Task: estimate the r2SCAN result for YCu$_{5}$Au$_{7}$ (space group Imm2).
Answer: Bader partial charge averaged over Y sites 1.93 e, Bader partial charge averaged over Cu sites 0.24 e and Bader partial charge averaged over Au sites -0.44 e

Q: What does r2SCAN give for BaPt$_{6}$Si$_{4}$ (space group P1)?
A: The Bader partial charge averaged over Ba sites is 1.39 e, the Bader partial charge averaged over Pt sites is -1.19 e and the Bader partial charge averaged over Si sites is 1.44 e.

Task: estimate the r2SCAN result for Y4GaCTe (space group Cmcm).
Answer: Bader partial charge averaged over Y sites 1.57 e, Bader partial charge averaged over Ga sites -2.27 e, Bader partial charge averaged over C sites -2.32 e and Bader partial charge averaged over Te sites -1.70 e

Task: estimate the r2SCAN result for Pb(N3)Br (space group Pnma).
Answer: Bader partial charge averaged over Pb sites 1.35 e, Bader partial charge averaged over N sites -0.25 e and Bader partial charge averaged over Br sites -0.60 e

Task: estimate the r2SCAN result for CoNi$_{6}$Cu$_{2}$ (space group P$\bar{6}$m2).
Answer: Bader partial charge averaged over Co sites 0.13 e, Bader partial charge averaged over Ni sites -0.03 e and Bader partial charge averaged over Cu sites 0.03 e

Q: What does r2SCAN give for HfZr$_{2}$Sb$_{3}$ (space group Cmcm)?
A: The Bader partial charge averaged over Hf sites is 1.12 e, the Bader partial charge averaged over Zr sites is 1.30 e and the Bader partial charge averaged over Sb sites is -1.24 e.

Task: estimate the r2SCAN result for MgAs$_{4}$ (space group P4$_{1}$2$_{1}$2).
Answer: Bader partial charge averaged over Mg sites 1.62 e and Bader partial charge averaged over As sites -0.40 e

Q: What does r2SCAN give for HfTiW (space group Imma)?
A: The Bader partial charge averaged over Hf sites is 1.05 e, the Bader partial charge averaged over Ti sites is 0.74 e and the Bader partial charge averaged over W sites is -1.78 e.

Q: What does r2SCAN give for Ba$_{5}$Sr$_{5}$Ca$_{2}$ (space group C2/m)?
A: The Bader partial charge averaged over Ba sites is 0.30 e, the Bader partial charge averaged over Sr sites is 0.10 e and the Bader partial charge averaged over Ca sites is -1.00 e.

Q: What does r2SCAN give for K$_{3}$Rh$_{2}$O$_{6}$ (space group R$\bar{3}$)?
A: The Bader partial charge averaged over K sites is 0.86 e, the Bader partial charge averaged over Rh sites is 1.63 e and the Bader partial charge averaged over O sites is -0.98 e.

Q: What does r2SCAN give for Na4AgF5 (space group Immm)?
A: The Bader partial charge averaged over Na sites is 0.89 e, the Bader partial charge averaged over Ag sites is 0.72 e and the Bader partial charge averaged over F sites is -0.86 e.

Task: estimate the r2SCAN result for Rb$_{3}$CeAc$_{3}$O$_{8}$ (space group R$\bar{3}$m).
Answer: Bader partial charge averaged over Rb sites 0.82 e, Bader partial charge averaged over Ce sites 2.27 e, Bader partial charge averaged over Ac sites 2.19 e and Bader partial charge averaged over O sites -1.41 e

Task: estimate the r2SCAN result for AgMnAsS$_{3}$ (space group P4$_{3}$22).
Answer: Bader partial charge averaged over Ag sites 0.48 e, Bader partial charge averaged over Mn sites 1.27 e, Bader partial charge averaged over As sites 0.88 e and Bader partial charge averaged over S sites -0.88 e

Task: estimate the r2SCAN result for Ca$_{3}$Ga$_{2}$ (space group C2/c).
Answer: Bader partial charge averaged over Ca sites 1.27 e and Bader partial charge averaged over Ga sites -1.90 e

Q: What does r2SCAN give for Pd$_{6}$Ge$_{2}$As (space group P$\bar{6}$2m)?
A: The Bader partial charge averaged over Pd sites is -0.15 e, the Bader partial charge averaged over Ge sites is 0.43 e and the Bader partial charge averaged over As sites is 0.07 e.

Task: estimate the r²SCAN+rVV10 result for C$_{17}$H$_{12}$Br$_{2}$S$_{5}$ (space group P$\bar{1}$).
Answer: Bader partial charge averaged over C sites -0.11 e, Bader partial charge averaged over H sites 0.07 e, Bader partial charge averaged over S sites 0.23 e and Bader partial charge averaged over Br sites -0.10 e